Calculated properties

Formula  Space group  Case  Functional  Remark  Result
reactant complex of the gas-phase reaction Hf(MeCp)2(CH3)2 + HOSiH2OSiH2OH → Hf(OSiH2OSiH2OH)(MeCp)2(CH3) + CH4  -  singlet; path: direct proton transfer from the second OH; second reactant: a molecular model of a pair of neighbouring silanols; surface modeled: silica  ωB97X-D3(BJ)  -  entropy at 298 K and 1 bar relative to the separated reactants -176.4 J/(mol K); total Hirshfeld charge on the first reactant's atoms 0.03 e
hydroxylated monoclinic HfO2(-111) surface bearing 2.3 terminal OH and 2.3 bridging OH per nm²  -  reaction O-H* + SiBr4 → O-SiBr3* + HBr (first ligand exchange), computational cell spanning 1.31 nm^2  r2SCAN+rVV10  other bonds change too  zero-point correction to the reaction energy (from the separated reactants to the separated products) -0.13 eV
clean Mo(110)  -  loss peak (mostly the C-H stretch of CH3 bonded to C; the lower in wavenumber of 2 such) in the infrared difference spectrum (after less before, reacting groups only, field normal to the surface, 20 cm-1 line width) of the step Et* + H* → C2H6 (earlier: C2H6 dissociates at a bond to H), slab model with a cell area of 1.1 nm²  r2SCAN+rVV10  such values missed their lab check in r2SCAN+rVV10; the product may have lower forms  harmonic wavenumber 2357 cm-1
amorphous indium zinc oxide with an atomic In:Zn ratio of 1:5  -  O atom (bonded to 2 In and 3 Zn; 3.66 Å from the defect) at interstitial H (charge -1; as a hydroxyl; nearest metals Zn at 2.5 Å, Zn at 2.5 Å, Zn at 2.6 Å, Zn at 2.7 Å and In at 2.9 Å)  LAK on r2SCAN geometries  such values missed their lab check; a learned potential made the glass; it may ionize in a larger cell; metals trap two of the electrons, and in HSE06 such forms are almost never as stable as charge +1; includes a lasting rearrangement of the glass  quadrupole coupling C_Q of ¹⁷O -0.92 MHz
additional Ba atom in porous low-k organosilicate (SiCOH) containing two CH3 groups for every three Si  -  q = +1, EF = Eg/2 above the VBM, average of the lowest-energy sites of all cells  PBEsol on r2SCAN geometries  not checked against measurements; the glass is a bond-switching model  solution energy (against bulk Ba) -0.47 eV; solution energy (against a free Ba atom) -2.58 eV
monoclinic zirconium(IV) oxide  -  pair made of substitutional titanium on the zirconium site and substitutional lanthanum on the zirconium site, charge -2, spin 1/2, about C1 symmetry, nucleus: Ti with 7 O at 1.92 to 2.66 Å, part of the defect and with the most spin  r2SCAN on HSE06 geometries  not checked against measurements  quadrupole coupling eQVzz/h of ⁴⁷Ti -49.9 MHz
amorphous InGaZnO4 with 6.9 OH/nm²  -  band of the symmetric Si-C stretch of CH3 bonded to Si (one mode per cell) at the reacting site before the step O-H* + O-SiMe2(NMe2)* → (O)2SiMe2* + HNMe2 (earlier: SiMe2(NMe2)2 binds at O-H and loses NMe2 as HNMe2), slab model with a cell area of 1.2 nm²  rev-vdW-DF2  such values missed their lab check in r2SCAN+rVV10; one small patch, and a learned potential made the glass  harmonic wavenumber 668 cm-1
SiHI2 adsorbed on Ni/Si-terminated NiSi(111) precovered with 8.6 CO per nm²  -  1.16 nm² cell  optB88-vdW//rev-vdW-DF2  the same calculation in rev-vdW-DF2 missed its lab check on clean surfaces; the layer rearranges into a higher form than its reference, and a lower one may exist  formation energy (against HI(g), SiH4(g) and H2(g)) -1.21 eV
Zr-doped In2O3 (Ia-3, 4.8×10²⁰ cm⁻³, 1.56% of In sites substituted)  -  periodic supercell, dopant charge state q = 0, site next to 6 O, undoped r2SCAN cell parameters, site point group 2, SOC not included  r2SCAN meta-GGA  not checked against measurements; another form is close in energy, and other methods may prefer it  band velocity relative to the undoped band's (corrected for the array's band folding, at the Fermi surface) 0.98; spectral weight kept by the unfolded band (at the Fermi surface) 99 %; share of the band on Zr (at the Fermi surface) 0.3 %; share of the band on the replaced atom before doping (at the Fermi surface) 0.9 %
clean Rh(111)  -  surface Rh atom (bonded to 9 Rh, and to C of the adsorbate; 0.1 Å above the adsorbate-free surface's top heavy atom; one of 2 alike) beside the adsorbed product of the step Cu(acac)2 → Cu(acac)* + acac*, 1.01 nm⁻² coverage  r2SCAN ΔSCF on r2SCAN+rVV10 geometries  its lab check passed, but had no case like this; the product may have lower forms  core-level Rh 3d5/2 binding energy (from the Fermi level, calibrated to one measured line) 306.97 eV; core-level Rh 3d5/2 binding-energy shift (relative to the substrate's own line) -0.25 eV; initial-state part of the Rh 3d5/2 shift (relative to the substrate's own line) -0.50 eV; final-state (screening) part of the Rh 3d5/2 shift (relative to the substrate's own line) 0.25 eV
ordered Hf0.5Zr0.5O2  Pc  pair made of substitutional tantalum on the hafnium site and substitutional aluminum on the hafnium site, polar orthorhombic phase, Hf and Zr in alternate (001) planes, charge -1, spin 1/2, about C1 symmetry, nucleus: Zr with 7 O at 2.08 to 2.29 Å, 3.39 Å from the atom with the most spin  r2SCAN on HSE06 geometries  hardly checked against measurements for such a metal; the isotropic part is numerically unsure by about 3 MHz; the isotropic part lacks core polarization; in a test radical the isotropic part was over 25% off the all-electron value  isotropic ⁹¹Zr hyperfine coupling a -3.76 MHz
amorphous indium gallium oxide with an atomic In:Ga ratio of 1:5  -  O atom (bonded to 1 In and 3 Ga; to 1 In and 2 Ga without the defect; 3.98 Å from the defect) at interstitial H (charge -1; as a hydroxyl; nearest metals Ga at 2.6 Å, In at 2.7 Å, Ga at 2.8 Å, Ga at 2.9 Å and Ga at 3.2 Å)  r2SCAN meta-GGA  such values missed their lab check; a learned potential made the glass; metals trap two of the electrons, and in HSE06 such forms are almost never as stable as charge +1; includes a lasting rearrangement of the glass; the sign means little, as η is near 1  quadrupole coupling C_Q of ¹⁷O -2.74 MHz; field-gradient asymmetry η 0.99
wet-etch step in which aqueous HF2⁻ breaks the Si-Ge bond of the SiGe cluster model Si(OH)3-Ge(SiH3)3  -  3 added explicit waters, c(etchant) = 1 mol/L, along the associative path  ωB97M-V/C-PCM//B3LYP-D4  this method missed its lab check; ωB97M-V's barriers for Ge and SiGe are far above those from measured etch rates  Gibbs energy barrier at 25 °C (largest rise from the reactants or any minimum reached first) 52.0 kJ/mol; log10 of the Eyring rate per bond in s⁻¹ (25 °C, 1 mol/L of etchant) 3.7
rock-salt magnesium monoxide  -  substitutional platinum on the magnesium site, M_tot = 1 μ_B at q = -1, M_tot = 0 μ_B at q = -2  HSE06 hybrid DFT  -  transition level above valence band (-1/-2) 5.50 eV; transition level below conduction band (-1/-2) 1.04 eV
amorphous SiO2 with 4.1 Si-CH3 per nm²  -  F atom (bonded to Si of the surface) of adsorbed atomic F, coverage 0.69 per nm²  PBEsol ΔSCF on r2SCAN+rVV10 geometries  not checked against measurements; one small patch, and a learned potential made the glass; at best metastable, as a reacted form is lower  core-level F 1s binding-energy shift (relative to F bonded to H in gaseous HF) -3.69 eV
wurtzite AlN  P63mc  O on N's site next to Y on Al's site, charge -1, atom: O with 3 Al at 1.76 to 1.93 Å and 1 Y at 2.18 Å, part of the defect  r2SCAN ΔSCF  such values missed their lab check  core-level O 1s binding-energy shift (relative to O on N's site at charge +1) -3.15 eV; initial-state part of the O 1s shift (relative to O on N's site at charge +1) -3.25 eV; final-state (screening) part of the O 1s shift (relative to O on N's site at charge +1) 0.10 eV
ZrB2  P6/mmm  Sn migration by the interstitial mechanism  optB86b-vdW on r2SCAN geometries  not checked against measurements; may not be converged with the cell's size; a lower path may be missing  solution energy at the highest saddle (against bulk Sn) 15.44 eV
wz-AlN with O impurities on 6.25% of anion lattice sites, compensated by vacancies on 2.08% of cation lattice sites  -  (0001) film at +1% biaxial strain, Al47N45O3 cell, lowest unconstrained path found for polarization reversal in 48 formula units  HSE06 on r2SCAN+rVV10 geometries  not checked against measurements  switching barrier 77.0 meV per formula unit
alpha-aluminum(III) oxide  -  pair made of substitutional magnesium on the aluminum site and substitutional hafnium on the aluminum site, charge +1, spin 1/2, about C1 symmetry, nucleus: O with 3 Al at 1.86 to 1.95 Å and 1 Mg at 2.10 Å, 2.71 Å from the atom with the most spin  HSE06 hybrid DFT  -  principal ¹⁷O hyperfine value (smallest in size) 1.10 MHz; principal ¹⁷O hyperfine value (middle in size) 1.15 MHz; principal ¹⁷O hyperfine value (largest in size) -10.9 MHz; core-polarization part of the isotropic ¹⁷O hyperfine coupling 3.08 MHz
wurtzite GaN  P63mc  Ca on Ga's site next to Cd on Ga's site, charge +1, spin 3/2, about C1 symmetry, nucleus: Ga with 4 N at 1.91 to 1.95 Å, 4.09 Å from the atom with the most spin  HSE06 hybrid DFT  a state with opposed spins is lower; the ground state is unsure  quadrupole coupling eQVzz/h of ⁶⁹Ga -10.1 MHz; field-gradient asymmetry η 0.73; net spin on the atom (in its Voronoi cell) -0.005 electrons; net s spin on the atom (in its PAW sphere) -0.006 electrons; net p spin on the atom (in its PAW sphere) -0.010 electrons; net d spin on the atom (in its PAW sphere) 0.010 electrons
Au (gold)  Fm-3m  calcium impurity atoms dissolved  r2SCAN meta-GGA  this method missed its lab check on differences between solutes  equilibrium activation energy of diffusion by vacancies, from its most stable site 0.76 eV
In2O3 (amorphous)  -  O atom (bonded to 3 In; 2.86 Å from the defect) at interstitial H (charge -1; as H on metal; nearest metals In at 1.8 Å, In at 2.0 Å, In at 3.1 Å, In at 3.2 Å and In at 3.2 Å)  HSE06 on r2SCAN geometries  such values missed their lab check; a learned potential made the glass; usually not the lowest form at this charge  quadrupole coupling C_Q of ¹⁷O 5.84 MHz
gaseous ZnH(SiH3)  -  name: hydrido(silyl)zinc  G0W0@ωB97X-D3(BJ)//ωB97X-D3(BJ)  not checked against measurements  binding energy of occupied level 2 (counted from the highest, with levels of like energy grouped) 12.2 eV; binding energy of occupied level 3 (counted from the highest, with levels of like energy grouped) 12.4 eV; binding energy of occupied level 4 (counted from the highest, with levels of like energy grouped) 17.1 eV; binding energy of occupied level 5 (counted from the highest, with levels of like energy grouped) 17.3 eV; binding energy of occupied level 6 (counted from the highest, with levels of like energy grouped) 17.9 eV
aqueous cleavage of the B-O bond of BF2-OSi(OH)3 (a cluster model of borosilicate glass) by HO2⁻ (keeping its O-O bond)  -  3 added explicit waters, c(etchant) = 1 mol/L, along the associative path  LC-ωPBE-D3(BJ)/SMD//B3LYP-D4  this method missed its lab check; in ωB97M-V/SMD it lies below a neighboring minimum, so is no barrier from that side  Gibbs energy of the second transition state relative to the separated reactants (H transfer, 25 °C) -52.5 kJ/mol